Computed values

r2SCAN+rVV10 run on CuGaO2(01-12) covered by Ti(10-10) finished: shortest film–substrate distance = 1.82 Å, potential step due to the interface dipole = -0.768 eV